Q: What does r2SCAN give for O-deficient site (V_O) with 2 H added, close to the a-HfO2/a-InGaZn4O7 interface (0.9 angstroms inside the InGaZn4O7 (amorphous) from interface 2) (remark: one site in one model; a metastable level in HSE06; the glass itself may hold the carrier; the passivant doesn't stay bonded at the defect; the defect moves or rebonds away from this site; a nearby site is lower; a lower state of another sort isn't counted; its depth differs with its charge; the same calculation in HSE06 missed its lab check)?
A: The +4/+3 CTL referenced to the VBM of amorphous InGaZn4O7 is 0.51 eV.

Task: estimate the r²SCAN ΔSCF result for an aluminum monovacancy next to a fluorine substitutional on oxygen (V_{Al}–F_{O}) in α-Al2O3 (charge -2, atom: O with 3 Al at 1.76 to 1.84 Å, 2.1 Å from the defect) (remark: such values missed their lab check).
Answer: O 1s core-level binding energy shift from the defect-free crystal -1.69 eV, initial-state contribution to the O 1s core-level shift relative to the perfect crystal -1.89 eV and final-state contribution to the O 1s core-level shift relative to the perfect crystal 0.20 eV

Task: estimate the DD-PBE0 on HSE06 geometries result for a phosphorus substitutional on silicon next to a nitrogen substitutional on oxygen (P_{Si}–N_{O}) in α-quartz SiO2 (space group P3_221, no. 154) (charge -1, spin 1/2, about C1 symmetry, nucleus: Si with 4 O at 1.60 to 1.62 Å, 2.99 Å from the atom with the most spin) (remark: this charge is never the stable one).
Answer: atomic spin population (Voronoi partitioning) 0.000 electrons

Task: estimate the r²SCAN-D4//ωB97X-D3(BJ) result for the metathesis reaction Ti(CH3)Cl3 + BH3 → TiHCl3 + BH2CH3 in the gas phase (remark: not checked against measurements).
Answer: reaction enthalpy ΔH_r (298 K) 7.6 kJ/mol

Q: What does r2SCAN give for a free-standing 3.04 nm thick (110) film of cubic NiAl (space group Pm-3m, no. 221) (thickness: 15 atomic layers, top-side adsorbate: ordered O at 8.6 atoms/nm², temperature: 300 K, transport direction: [001], partitioning: atomic-sphere projection)?
A: The fraction of the ballistic conductance carried by layer 12 from the top (Al/Ni) is 6.7 %, the fraction of the ballistic conductance carried by layer 13 from the top (Al/Ni) is 7.3 %, the fraction of the ballistic conductance carried by layer 14 from the top (Al/Ni) is 7.3 % and the fraction of the ballistic conductance carried by layer 15 from the top (Al/Ni) is 8.1 %.

Task: estimate the r²SCAN+rVV10 result for a C atom (bonded to 2 H and 2 C; one of 2 alike) of intact adsorbed Ru(EtCp)2 on Ru(0001), with a quarter layer of O in hcp hollows (2×2) (coverage 0.99 per nm²).
Answer: length of the shortest carbon–hydrogen bond 1.09 angstrom, maximum bond distance r_max(C–H) 1.10 angstrom, lower end of the C–C bond-length range 1.51 angstrom, maximum bond distance r_max(C–C) 1.53 angstrom and height along the surface normal, measured from the adsorbate-free slab's topmost heavy atom 2.8 angstrom

Task: estimate the PBE0-D3(BJ)/SMD//B3LYP-D4 with no outer waters result for the aqueous conversion of [Cu(OH)(H2O)5]⁺ (octahedral, doublet) to [Cu(OH)(H2O)4]⁺ (square pyramidal, doublet) (atom balance closed with H2O(liq)) (remark: not checked against measurements).
Answer: standard free energy change ΔG° at 25 °C -1.6 kJ/mol

Q: What does HSE06-D3//r²SCAN+rVV10 give for H2 adsorbed on hydroxylated wurtzite ZnO(10-10), with 3.0 terminal OH, 3.0 bridging OH and 3.0 H2O per nm² (intact molecule, surface coverage 0.75 nm^-2) (remark: not checked against measurements)?
A: The E_ads (negative for stable adsorption) is -0.10 eV.

Task: estimate the r²SCAN+rVV10//rev-vdW-DF2 result for the elementary step SiF3CH3* + * → CH3* + SiF3* on Si-terminated TaSi2(10-12) (remark: the same calculation in rev-vdW-DF2 missed its lab check).
Answer: barrier height from the adsorbed reactant to the transition state 1.63 eV and E_TS − E(gas-phase reactant) 1.29 eV

Q: What does rev-vdW-DF2 on r²SCAN+rVV10 geometries give for the reaction Si-C + HF → Si-F + H-C of one molecule with one Si-C bond in amorphous SiBCN containing 8 atomic percent hydrogen (modeled as Si28B24N54C8H10) (lowest value found among bonds of this type) (remark: barely checked against measurements; the glass is a bond-switching model; this glass's gap and easiest reactions may be those of defects; probably about 0.2 eV too low, to judge by coupled cluster on molecules; the molecule may have easier ways to react; the attacked bond doesn't fully break)?
A: The energy of the activated complex relative to the free gas and the bare glass is -0.57 eV.

Task: estimate the ωB97X-D3(BJ) result for gaseous AlCl2(dmae)⁺ (doublet, cation of: dichloro(2-dimethylaminoethoxo)aluminium).
Answer: maximum bond angle θ(Cl-Al-N) 113 deg, smallest Cl–Al–O valence angle 99 deg, maximum bond angle θ(Cl-Al-O) 112 deg and N–Al–O angle 87 deg

Task: estimate the rev-vdW-DF2//r²SCAN+rVV10 result for the reaction Hf(OCH3)2* + 2 F* → Hf vacancy + HfF2(OCH3)2(g) at a top Hf atom (originally bonded to 6 F) on glassy HfF4 (1.39 nm² slab cell) (remark: not checked against measurements; one site of one small amorphous model).
Answer: energy to desorb the etch product 2.92 eV

Q: What does r2SCAN give for a palladium substitutional on molybdenum (Pd_{Mo}) in alpha-MoSi2 (remark: not checked against measurements)?
A: The minimum principal component of the elastic dipole tensor (positive = expansive) is 0.4 eV, the intermediate principal elastic dipole component (sign convention: positive = expansive) is 4.2 eV and the largest eigenvalue of the defect force-dipole tensor (positive when the defect expands the lattice) is 4.2 eV.

Task: estimate the r²SCAN+rVV10 result for an O atom (in C5H3F6O2; bonded to H and C; donating an H bond to O) of reacted hexafluoroacetylacetone (enol) (turned into C5H3F6O2 (with H from the slab, on Si)) on Si(111), with one H on each top Si atom (coverage 0.87 per nm²) (remark: other products may be lower).
Answer: bond distance R(O–H) 0.97 angstrom, bond distance R(O–C) 1.34 angstrom, donated H-bond length (H···O) 1.90 angstrom and height along the surface normal, measured from the adsorbate-free slab's topmost heavy atom 3.3 angstrom

Q: What does r2SCAN give for V_O near the a-SiO2/a-InGaZnO4 interface (3.3 Å into the amorphous InGaZnO4 from interface 1, total charge +2, reaction: H in the O vacancy + H on a nearby anion → the vacancy + H2) (remark: one path at one site in one model; not checked against measurements)?
A: The energy barrier from the initial state to the transition state is 1.24 eV, the activation energy of the reverse reaction is 0.28 eV and the energy of reaction (final minus initial state) is 0.96 eV.

Task: estimate the PBE0-D3(BJ)//ωB97X-D3(BJ) result for the gas-phase protolysis TaF5 + (CH3)3CNH2 → Ta((CH3)3CNH)F4 + HF (remark: the same calculation in ωB97M-V missed its lab check on transition metals' reaction enthalpies).
Answer: reaction enthalpy ΔH_r (298 K) 47.1 kJ/mol

Q: What does PBEsol give for Fe-doped m-ZrO2 (P21/c), 12.5 cat% Fe, with 3.12% compensating O vacancies (0 GPa, Zr28Fe4O62 quasirandom supercell, single configuration) (remark: not checked against measurements)?
A: The energy referenced to the polar Pca21 structure is -40.3 meV per formula unit.

Task: estimate the rev-vdW-DF2//r²SCAN+rVV10 result for the reaction AsH3(g) → AsH2* + H* (dissociative adsorption; AsH2 goes to the Ga atom and H to the As atom) at two top atoms that surface each other across a trough (bare Ga and bare As) on GaAs(110) clean surface (in-plane supercell area 1.35 nm²) (remark: r2SCAN+rVV10 missed its lab check on barriers).
Answer: transition-state energy relative to the adsorbed state 0.42 eV, ΔE_TS with reactants at infinite separation as reference -0.08 eV and reverse reaction barrier 0.24 eV

Task: estimate the binary-encounter-Bethe (BEB) theory on Hartree-Fock orbitals with an ωB97M-V threshold result for gaseous SiMeBr3 (name: tribromo(methyl)silane) (remark: not checked against measurements).
Answer: maximum total ionisation cross section by electron impact 16.8 Å² and electron energy at the peak of the ionisation cross section 65 eV

Q: What does r²SCAN+rVV10//rev-vdW-DF2 give for the reaction Rh(CH3C(O)CHC(CH2)O)* → Rh* + CH3C(O)CHC(CH2)O* on Si-terminated MnP-type RhSi(011) (axes b < a < c) (remark: the same calculation in rev-vdW-DF2 missed its lab check)?
A: The barrier height from the adsorbed reactant to the transition state is 1.19 eV.

Q: What does transition-state theory with Eckart tunneling on PW6B95-D3(BJ)//ωB97X-D3(BJ) give for MoCl5 + (CH3)2NNH2 → Mo(CH3N(CH3)NH)Cl4 + HCl (protonolysis, gas phase) (remark: the same calculation in ωB97M-V missed its lab check on rates; overstated, as the saddle lies below the reactants)?
A: The common logarithm of the high-pressure limiting rate coefficient in cm³ molecule⁻¹ s⁻¹ at 100 °C is -10.4, the common logarithm of the high-pressure limiting rate coefficient in cm³ molecule⁻¹ s⁻¹ at 200 °C is -11.6, the common logarithm of the high-pressure limiting rate coefficient in cm³ molecule⁻¹ s⁻¹ at 300 °C is -12.3 and the common logarithm of the high-pressure limiting rate coefficient in cm³ molecule⁻¹ s⁻¹ at 400 °C is -12.7.

Task: estimate the transition-state theory on ωB97M-V//r²SCAN+rVV10 result for the reaction Hf(NMe2)4 → HfC8H24N4(H)* (in which the surface's O-H bond parts, with what it took from the surface in brackets; Hf(NMe2)4 = tetrakis(dimethylamido)hafnium) at a full inhibitor layer of methanesulfonic acid (bound by MeSO3H + OH* → CH3SO3* + H2O; 4.2 per nm²) on amorphous HfO2 with 6.7 OH/nm² (10 Pa gas pressure, 1.19 nm² cell) (remark: not checked against measurements; one patch of a glass that a learned potential made; other bonds change too; with estimated vibrations).
Answer: log10 of the forward rate constant from the adsorbed state (s⁻¹) at 250 °C -1.5

Q: What does PBEsol give for the C54 TiSi2(001) / about 10 Å of melt-quenched TaN / C54 TiSi2(001) junction (the lowest in energy of 3 small samples, listed from the bottom up, close-packed rows parallel, with a the shortest axis and c the longest) (remark: the same calculation in r2SCAN missed its lab check; a learned potential made the glass)?
A: The rigid work of separation at the weakest rigid cut is 3.97 J/m2, the rigid work of separation (between the lower TiSi2 and the TaN) is 4.43 J/m² and the rigid work of separation (between the TaN and the upper TiSi2) is 4.41 J/m².

Task: estimate the LAK ΔSCF on r²SCAN geometries result for an O atom (bonded to 1 Si at 1.63 Å and 2 Al at 1.78 to 2.00 Å; bonded to the added Si; 3.3 Å into the amorphous Al2O3 from the electrode's outer plane) at Si on Al's site (2.9 Å into the amorphous Al2O3 from the electrode's outer plane) in a stack of amorphous Al2O3 layer between (110)-oriented molybdenum electrodes with an additional 6.2 oxygen atoms per square nanometre (remark: atoms' shifts narrowly missed their lab check; one small model of the interface; the stack has a lower, rebuilt form; includes a wider rearrangement of the stack; the shift's zero is unsure by a few tenths of an eV).
Answer: O 1s BE shift (reference: mean peak position in defect-free amorphous Al2O3, 3–5.5 Å from the metal) 1.41 eV